Formula & Symmetry & Case & Theory & Calculated band gap [eV] \\
\hline
La₂Br₃Cl₃ & P6̄, no. 174 & superlattice with 1/1 periodicity & HSE06@PBE & 5.92 \\
BeSiCS & - & 2D sheet, bilayer, parallel stacking, S over S & PBE+D3 & 0.00 \\
LiTaS₃ & R3c, no. 161 & - & PBE & 0.64 \\
In2SeS & - & sheet, two layers, turned 180°, Se over a hollow & HSE06@PBE & 1.75 \\